With r²SCAN, we obtain for TiSiP2N6 [C2/c] a D_calc of 4.10 g cm⁻³ and an atomization energy per atom of 5.38 eV/atom.
Calculations on monoclinic CsSbB₂O₆ [Cc, #9] with r²SCAN+rVV10 yield a D_calc of 4.65 g cm⁻³, an energy relative to the most stable decomposition products of 12 meV atom⁻¹ and an atomization energy per atom of 5.57 eV/atom.
With PBE, we obtain for orthorhombic Li₂WO₄ [Cmcm, #63] a D_calc of 5.01 g cm⁻³, an energy relative to the most stable decomposition products of 57 meV atom⁻¹ and an atomization energy per atom of 5.66 eV/atom.
Calculations on trigonal Pb₃La₂Br₁₂ [P-3, #147] with PBE yield a D_calc of 5.70 g cm⁻³, an energy relative to the most stable decomposition products of 35 meV atom⁻¹ and an atomization energy per atom of 3.40 eV/atom.
With r²SCAN+rVV10, we obtain for triclinic BaSrAl₈Te₁₄ [P1, #1] a D_calc of 4.60 g cm⁻³, an energy relative to the most stable decomposition products of 37 meV atom⁻¹ and an atomization energy per atom of 3.67 eV/atom.
With r²SCAN+U, we obtain for cubic ZnMn₃O₄ [P-43m, #215] a D_calc of 4.74 g cm⁻³ and an energy relative to the most stable decomposition products of 18 meV atom⁻¹.
Calculations on LiSr2Mg [Pm-3m] with r²SCAN yield a D_calc of 2.26 g cm⁻³, an energy relative to the most stable decomposition products of 25 meV atom⁻¹, an atomization energy per atom of 1.74 eV/atom and a N(E_F) of 0.93 per eV per atom.
With r²SCAN, we obtain for cubic NaNb₃O₈ [Pm-3m, #221] a D_calc of 5.93 g cm⁻³, an energy relative to the most stable decomposition products of 329 meV atom⁻¹ and an atomization energy per atom of 6.11 eV/atom.
Calculations on trigonal CdMn₂O₈ [P-3m1, #164] with r²SCAN+rVV10 yield a D_calc of 3.94 g cm⁻³, an energy relative to the most stable decomposition products of 236 meV atom⁻¹ and an atomization energy per atom of 4.01 eV/atom.
With r²SCAN, we obtain for CaFe2S4 [I422] a D_calc of 3.12 g cm⁻³, an energy relative to the most stable decomposition products of 41 meV atom⁻¹ and an atomization energy per atom of 4.36 eV/atom.
Calculations on orthorhombic CeCo₂AsN [Cmcm, #63] with r²SCAN yield a D_calc of 8.39 g cm⁻³, an energy relative to the most stable decomposition products of 14 meV atom⁻¹, an atomization energy per atom of 5.01 eV/atom and a N(E_F) of 0.66 per eV per atom.
With r²SCAN+U, we obtain for tetragonal NaV₂F₆ [P4/nbm, #125] a D_calc of 3.31 g cm⁻³, an energy relative to the most stable decomposition products of 27 meV atom⁻¹ and a N(E_F) of 0.15 per eV per atom.
Calculations on rhombohedral TlTaO₃ [R3m, #160] with r²SCAN yield a D_calc of 10.70 g cm⁻³, an energy relative to the most stable decomposition products of 92 meV atom⁻¹ and an atomization energy per atom of 6.10 eV/atom.
With r²SCAN+D4, we obtain for rhombohedral Ge₂TeSe [R3m, #160] a D_calc of 5.72 g cm⁻³ and an energy relative to the most stable decomposition products of 46 meV atom⁻¹.
Calculations on tetragonal CaThF₄ [P4/mmm, #123] with r²SCAN yield a D_calc of 6.62 g cm⁻³, an atomization energy per atom of 5.68 eV/atom and a N(E_F) of 0.045 per eV per atom.
With r²SCAN+D4, we obtain for rhombohedral Sb₂Po₃ [R-3m, #166] a D_calc of 8.28 g cm⁻³, an energy relative to the most stable decomposition products of -8 meV atom⁻¹ and a N(E_F) of 0.01 per eV per atom.